First-principles data

PBEsol ΔSCF on r2SCAN+rVV10 geometries gives a C atom (bonded to 3 H and Al) of intact adsorbed AlMe3 on clean NiSi(010) (Pnma setting, b the shortest axis) (θ = 0.89 nm⁻²) (remark: its lab check passed, but had no case like this; the thin slab distorts; the surface is metastable, as it has a lower form; at best metastable, as a reacted form is lower) a BE(C 1s) relative to the Fermi edge with single-line experimental calibration of 283.51 eV. HSE06 ΔSCF on r2SCAN+rVV10 geometries gives a C atom (bonded to 3 H and Si; one of 6 alike) of intact adsorbed SiMe3(NHSiMe3) on clean monoclinic ZrO2(-111) slab (θ = 0.75 nm⁻²) (remark: its lab check passed, but had no case like this; at best metastable, as a reacted form is lower) an EB(C 1s) (adsorbate-free surface E_vac = 0, calibrated to one experimental line) of 289.64 eV. HSE06 ΔSCF on r2SCAN+rVV10 geometries predicts that a C atom (in C2H6Ga; bonded to 3 H and Ga; one of 2 alike) of reacted GaMe3 (split into C2H6Ga (on Si) and CH3 (on Si)) on bare Si(100), with buckled dimers (p(2×2)) (coverage 0.85 per nm²) (remark: its lab check passed, but had no case like this; other products may be lower) has an EB(C 1s) (adsorbate-free surface E_vac = 0, calibrated to one experimental line) of 288.87 eV. PBEsol ΔSCF on r2SCAN+rVV10 geometries gives a C atom (in C4F2; bonded to 2 C, and to Ta of the surface) of reacted hexafluorobutadiene (split into C4F2 (on N and Ta) and 4 × F (on Ta)) on bare cubic TaN(100), distorted (coverage 0.65 per nm²) (remark: its lab check passed, but had no case like this; the thin slab distorts; the surface is metastable, as it has a lower form; the slab is probably too thin, so it may be 0.4 eV off; other products may be lower) a BE(C 1s) relative to the Fermi edge with single-line experimental calibration of 283.30 eV.